| Formula | Space group | System | Method | Substitutional energy [eV] |
|---|---|---|---|---|
| Nb4Sn3 | I4/mmm | point defect Al_Sn (14-fold site), 1 in 15 | PET-OMat-S (machine-learned potential) | -0.23 |